When tetragonal LaAsO₄ in I4₁/a is calculated with HISS+SOC, the computed widest gap near the Fermi level is 7.560 eV and the computed gap between filled and empty levels is 7.560 eV.

When Tl_Al (12-fold site) in monoclinic Au-Al compound Au₇Al₅ in C2/m (1 in 15) is calculated with DFT-PBEsol, the density of states within about 0.4 eV of the Fermi level is 0.278 states/eV per atom.

When monoclinic Hf₄SSe₇ in Pm is calculated with r2SCAN+D3(BJ), the lattice constant a is 6.478 Å, the lattice constant b is 3.741 Å and the lattice constant c is 12.35 Å.

When a (1 1 0)-oriented surface of monoclinic Au-Ag compound Au₅Ag₂ in C2/c (9.3 Å film) is calculated with HISS, the density of states within about 0.2 eV of the Fermi level is 0.228 states/eV per atom.

We ran BEEF-vdW on a (0 1 0)-oriented surface of monoclinic Ag₂Te₃S in Cc (6.0 Å film) (remark: doubtful: it includes the strain energy of another functional's geometry) and found that its surface energy is 0.25 J/m².

We ran DFT-PBEsol on a thin film exposing the (100) face of Sr-Mg-Ag compound SrMgAg₅ (about 7 Å thick, with Li for the outermost Ag) and found that its density of states within about 0.2 eV of the Fermi level is 0.535 states/eV per atom.

When a (1 0 0)-oriented surface of monoclinic Sc₂Cr₂CSi₂ in C2/m (4.2 Å film) is calculated with DFT-r2SCAN (remark: doubtful: the cell isn't fully relaxed), the density of states within about 0.2 eV of the Fermi level is 0.584 states/eV per atom, the spin polarisation near the Fermi level is 42.46 % and the largest spin moment on one atom is 2.953 μB.

We ran DFT-HSE06 on Vac_Ag⁰ (site 1 of 7) in orthorhombic Au-Ag-Bi compound AuAg₁₄Bi in Amm2 (32-atom cell, from the pure elements) (remark: doubtful: it includes the strain energy of another functional's geometry) and found that its defect formation energy is 0.86 eV.

When a 2D form of trigonal MnSeF in P3m1 (4 layers) is calculated with DFT-HSE06, the net moment is 1.33 μB per atom.

When the (100) surface of KNaCdSnS4 in I-4 (17.4 Å film) is calculated with PBEsol+D3 (remark: doubtful: it includes the strain energy of another functional's geometry), the surface energy is 0.46 J/m².

We ran DFT-r2SCAN on a (0 0 1)-oriented surface of cubic Zr₄CuSe₄S₄ in F-43m (5.2 Å film) and found that its work function is 4.08 eV.

We ran DFT (LDA) on a 2D form of monoclinic MoReS₃Te in Pm (1 layer) and found that its density of states within about 0.2 eV of the Fermi level is 0.642 states/eV per atom.

When Hf_Y in trigonal Y-Ir-Bi compound YIrBi in P31m (1 in 9) is calculated with vdW-DF3-opt1 (remark: doubtful: it includes the strain energy of another functional's geometry), the substitution energy is 0.65 eV.

When tetragonal Fe-Ir compound Fe₈Ir in I4/mmm is calculated with PET-OMat-S (machine-learned potential), the lowest optical phonon at the zone centre (negative if imaginary) is 106.7 cm⁻¹.

When W_Au in δ-AuSn in P6₃/mmc (1 in 16) is calculated with r2SCAN+D3(BJ)-ATM, the density of states within about 0.4 eV of the Fermi level is 0.418 states/eV per atom.

We ran DFT-r2SCAN on As_Ge (next to 2 Ir and 2 Ni) in orthorhombic lanthanum nickel iridium germanide (La₂Ni₃IrGe₄) in Cmm2 (1 in 12) and found that its density of states within about 0.4 eV of the Fermi level is 0.626 states/eV per atom.